Simulation summary

| formula | system | theory | remark | result |
|---|---|---|---|---|
| initially bare Al(100), after adsorbing 12.6 Cl per nm² | 1.27 nm² cell | r²SCAN+rVV10 | a rebuilt layer, which a real surface needn't reach; from a provisional projection | ICOHP(Cl-Al), mean for added Cl bonded to 1 Al -7.02 eV; ⟨ICOBI⟩(Cl–Al), added Cl, CN_Al = 1 0.87 |
| Cl-substituted a-Al₂O₃ (initially bare, 7.2 O nm⁻² replaced, 2 Cl for each) | 1.11 nm² surface cell | r²SCAN+rVV10 | a rebuilt layer, which a real surface needn't reach; from a provisional projection; one patch of a glass that a learned potential made | ICOHP(Cl-Al), mean for added Cl bonded to 2 Al -4.57 eV; ⟨ICOBI⟩(Cl–Al), added Cl, CN_Al = 2 0.53 |